DFT results

According to DFT (PBEsol), PdNi2Sn4 in R-3m, #166 (pressure: 8 GPa) has a volume of 17.7 Å³/atom. At the DFT-LDA level, MgAuP in P4/nmm, #129 shows a volume of 17.4 Å³/atom.